Within DFT (PBEsol), hexagonal MoP ((0001) biaxial strain, ε∥ = +1.5%, ε⊥ = 0) is found to have a D(E) averaged from about 0.2 eV below to about 0.2 eV above EF of 0.423 states/eV per atom, a mean Fermi speed of 5.840 10⁵ m/s, an isotropically averaged Drude plasma energy of 5.359 eV, a Drude ħω_p (ab-plane component) of 5.100 eV, a c-axis unscreened plasma energy of 5.843 eV and a ⟨ρλ⟩ (orientational average) of 11.22 10⁻¹⁶ Ω m².
LaSc₂Mg₃ (P4/mmm) was studied in HSE06 hybrid DFT, where its D(E) averaged from about 0.2 eV below to about 0.2 eV above EF equals 0.744 states/eV per atom.
Within optB88-vdW, ZrNiCuAl (P6̄m2) is found to have a D(E) averaged from about 0.2 eV below to about 0.2 eV above EF of 0.660 states/eV per atom.
Within DFT (PBEsol), Nb₅CN₄ (P6̄m2) is found to have a D(E) averaged from about 0.2 eV below to about 0.2 eV above EF of 0.302 states/eV per atom, a G_VRH of 199.9 GPa, a VRH-averaged elastic modulus E of 498.0 GPa, an elastic stiffness constant C11 of 560.6 GPa, an elastic stiffness constant C12 of 232.9 GPa and an elastic stiffness constant C13 of 138.6 GPa.
SrCu₂Al₃ (P6/mmm) was studied in MS2, where its D(E) averaged from about 0.2 eV below to about 0.2 eV above EF equals 0.310 states/eV per atom.
Within r2SCAN meta-GGA, GeTaSi2C3Sn (Cm) is found to have a D(E) averaged from about 0.2 eV below to about 0.2 eV above EF of 0.348 states/eV per atom.
ScTe (P6̄m2) was studied in DFT-LDA, where its D(E) averaged from about 0.2 eV below to about 0.2 eV above EF equals 1.329 states/eV per atom and its mean Fermi speed equals 2.554 10⁵ m/s.
LuAl₂Si₂ (P3̄m1) was studied in DFT-LDA, where its D(E) averaged from about 0.2 eV below to about 0.2 eV above EF equals 0.311 states/eV per atom.